Calculated properties

* amorphous HfO2 with 6.7 OH per nm², reaction O-[C4H12NSi]* + HfI4 → O-HfI3* + [C4H12NSi]I at a full inhibitor layer of bis(dimethylamino)dimethylsilane (bound by SiMe2(NMe2)2 + H* → SiC4H12N* + C2H7N; 1.7 per nm²), less one molecule per cell,, 1.19 nm² cell: rev-vdW-DF2//r²SCAN+rVV10 (remark: not checked against measurements; one patch of a glass that a learned potential made) apparent barrier (transition state vs. separated reactants) 0.31 eV, activation energy E<sub>a</sub> referenced to the adsorbed state 1.37 eV, reaction energy from the separated reactants to the adsorbed products -0.58 eV, net reaction energy with reactants and products at infinite separation 0.19 eV
* Cl-substituted β-Ga<sub>2</sub>O<sub>3</sub> (C2/m, Cl on O sites, Cl/(Cl+O) = 2.78 at.%, 1.6×10²¹ cm⁻³), periodic array of neutral dopants, site beside 3 Ga (1 of them tetrahedral), at the undoped r2SCAN lattice, site symmetry m, no spin-orbit coupling: LAK on r²SCAN geometries (remark: the same calculation in HSE06 missed its lab check) optical effective mass along a of the undoped host in the rigid-band approximation at the same electron concentration 0.498 mₑ, electron optical effective mass along b from the rigid bands of the pristine host at equal carrier density 0.478 mₑ, optical mass m*<sub>opt</sub> normal to the ab plane (undoped host, rigid bands, same electron concentration) 0.475 mₑ
* zinc-blende SiC (3C, F-43m) containing 7.6×10²⁰ Bi atoms/cm³ in place of 1.56% of the C atoms, periodic array of neutral dopants, at the undoped r2SCAN lattice, no spin-orbit coupling: HSE06 on r²SCAN geometries (remark: not checked against measurements) n/N<sub>D</sub> 1, calculated bandgap of the undoped material 2.223 eV
* H-covered Si(001)-2×1, with one Ge atom just under the site, reaction Si3H8(g) + H* → SiH3* + Si2H6(g) (exchange with a surface group; the molecule's Si atom gives one of its own H atoms to the leaving group, and takes the surface's) at a surface Si atom, 2.36 nm² cell: transition-state theory on r²SCAN+rVV10 (remark: not checked against measurements; a higher saddle may lie on the way; a lower path may exist) base-10 logarithm of the per-site rate (s⁻¹, per free site) of barrier crossing from the gas at 1 Torr and 400 °C -10.3, base-10 logarithm of the per-site rate (s⁻¹, per free site) of barrier crossing from the gas at 1 Torr and 600 °C -7.6, base-10 logarithm of the per-site rate (s⁻¹, per free site) of barrier crossing from the gas at 1 Torr and 800 °C -5.9, base-10 logarithm of the per-site rate (s⁻¹, per free site) of barrier crossing from the gas at 1 Torr and 1000 °C -4.7, log₁₀ of the first-order rate constant for reaction from the adsorbed state, in s⁻¹, at 400 °C -1.3, log₁₀ of the first-order rate constant for reaction from the adsorbed state, in s⁻¹, at 600 °C 1.9
* amorphous indium gallium oxide with an atomic In:Ga ratio of 1:1, In atom (bonded to 6 O; to 5 O without the defect; 2.75 Å from the defect) at an O vacancy holding two H (charge +2; as one H on metal and a hydroxyl; the missing O was bonded to 2 In and 1 Ga; nearest metals Ga at 1.9 Å, In at 2.3 Å, In at 2.3 Å, Ga at 3.6 Å and In at 3.7 Å): r2SCAN meta-GGA (remark: not checked against measurements; a learned potential made the glass; without the cell's charged background, about 0.2 eV higher per unit of positive charge; with the core hole its sign may differ) ΔE<sub>B</sub>(In 1s, initial state) with respect to the pristine-film In average 0.50 eV, In 1s binding energy shift in the initial-state approximation, relative to the same atom without the defect 0.53 eV
* a-InGaZnO (In:Ga:Zn = 1:4:1), O atom (bonded to 4 Ga; to 3 Ga without the defect; 2.87 Å from the defect) at interstitial H (charge -1; as H on metal; nearest metals Ga at 1.5 Å, Zn at 1.7 Å, Ga at 2.9 Å, Ga at 3.3 Å and Ga at 3.4 Å): r2SCAN meta-GGA (remark: not checked against measurements; a learned potential made the glass; usually not the lowest form at this charge; without the cell's charged background, about 0.2 eV higher per unit of positive charge; with the core hole its sign may differ) ΔE<sub>B</sub>(O 1s, initial state) with respect to the pristine-film O average 0.28 eV, O 1s binding energy shift in the initial-state approximation, relative to the same atom without the defect 0.06 eV
* CsCl-type NiAl, manganese atom occupying an aluminum lattice site (Mn<sub>Al</sub>): RPBE (remark: not checked against measurements) relaxation volume 0.7 Å³, local magnetic moment on the solute atom 3.4 Bohr magnetons, defect-induced change in total magnetic moment 4.2 Bohr magnetons, dE_f/dε for biaxial strain in the (001) plane, tension positive -5 meV/%, formation energy change per unit tensile strain under [100] uniaxial stress -1 meV/%
* H interstitial in amorphous In-Ga-Zn-O (In:Ga:Zn = 1:3:2), 168-atom sample no. 6, Fermi level at the conduction band minimum, against ½H2: HSE06 (relaxed in HSE06) (remark: a learned potential made the glass; the activation energy is too high, to judge by measurements) E<sub>form</sub>,min + E<sub>mig</sub> (long-range), charge +1 0.73 eV